first-formed intermediate in the aqueous reaction of OH⁻ with the SiGe model cluster SiH<sub>2</sub>(GeH<sub>3</sub>)-GeH<sub>3</sub> that breaks the silicon–germanium bond, 6 further explicit waters, etchant at 1 mol/L, associative path; at this point: adduct / ωB97M-V/SMD//B3LYP-D4 / WBI of the Si–Ge bond to the leaving group: 0.96 / IAO partial charge of the central Si: 0.76 e / IAO partial charge of the leaving germanium atom: 0.17 e / Wiberg bond order (WBO) of the new silicon–oxygen bond: 0.56
intermediate formed when HO<sub>2</sub>⁻ oxidizes the Si-Ge bond of the SiGe model cluster SiH<sub>2</sub>(GeH<sub>3</sub>)-GeH<sub>3</sub> in water, 4 further explicit waters, etchant at 1 mol/L, multistep oxidation; at this point: adduct / ωB97M-V/SMD//B3LYP-D4 / WBI of the Si–Ge bond to the leaving group: 0.92 / IAO partial charge of the central Si: 0.58 e / IAO partial charge of the leaving germanium atom: 0.15 e / Wiberg bond order (WBO) of the new silicon–oxygen bond: 0.38